DFT results

At the LDA level, NiPt3O8 [#164] shows a computed electronic band gap of 0.61 eV.
According to SCAN0, C4Cl6 [#12] has a computed electronic band gap of 6.55 eV.
At the BEEF-vdW level, Ga [#166] (biaxial ε_∥ = -2.25%, (0001) plane) shows a computed electronic band gap of 0.00 eV. In experiments on unstrained Ga (phase not stated), the band gap is 0 eV (a metal, no gap).
According to HSEsol, CaMg5As4 [#164] (biaxial ε_∥ = +1%, (0001) plane) has a computed electronic band gap of 1.50 eV.
According to HSEsol, C28H12F4N4O2S2 [#2] (3 GPa) has a computed electronic band gap of 0.76 eV.
According to HSE, Li2WS4 [I-42m] has a computed electronic band gap of 2.60 eV.
According to N12-SX, Na2LiCu3C6 [R32] has a computed electronic band gap of 2.65 eV.
At the OFR2 level, AlNb4Mo5 [P4/mmm] shows a computed electronic band gap of 0.00 eV.
At the mBJ level, Sr2ScTaO6 [#123] (at the lattice parameters of Ba2ScTaO6) shows a computed electronic band gap of 2.62 eV.
At the r2SCAN+D3(BJ)-ATM level, PtCu3Al [#44] (under +1.12% shear between [001] and [100]) shows a computed electronic band gap of 0.00 eV.
According to GGA-PBEsol, Ta2Co [#140] (biaxial ε_∥ = -1%, (110) plane) has a computed electronic band gap of 0.00 eV. Measurements on unstrained Ta2Co (C16, I4/mcm) find a band gap of 0 eV (a metal, no gap).
At the MN12-L level, IrAgCu2Al4 [#156] (ε_[0001] = +1.6%, uniaxial) shows a computed electronic band gap of 0.00 eV.
According to HSE12s, Al2TaC2 [#12] (Immm ordering) has a computed electronic band gap of 0.00 eV.
At the PBEsol+DMFT level, CrAu5 [#65] shows a computed electronic band gap of 0.00 eV.
According to evGW@r2SCAN, HfZr2TiO8 [#21] (biaxial ε_∥ = -1.5%, (010) plane) has a computed electronic band gap of 6.14 eV.
According to HSE06+D3, Nb2O5 [#2] (4 GPa) has a computed electronic band gap of 4.21 eV. In experiments on Nb2O5 (phase not stated) at ambient pressure, the band gap is 3.48 eV.
According to HSE12s, UPdSb2 [#129] (biaxial ε_∥ = +1%, (001) plane) has a computed electronic band gap of 0.00 eV.
At the evGW0@PBEsol level, GeF4 [#15] shows a computed electronic band gap of 11.13 eV.
At the DD-RSH-CAM+SOC level, Pb4SbBr5 [C2/m] (on the lattice of Ba4SbBr5) shows a computed electronic band gap of 0.55 eV.
According to HSE, Li2HgSnS2Te2 [#5] (under +3.6% shear between [010] and [001]) has a computed electronic band gap of 1.88 eV.
At the HSE level, Ag8SiGe3S12 [P1] shows a computed electronic band gap of 2.18 eV.
At the GGA-PBEsol level, FeCo2Ni [#119] (biaxial ε_∥ = +1.6%, (001) plane) shows a computed electronic band gap of 0.00 eV.
According to GGA-PBEsol, rutile-type PdF2 (initial structure: rutile) has a computed electronic band gap of 0.00 eV.
At the DD-RSH-CAM level, AlSF [#11] shows a computed electronic band gap of 6.76 eV.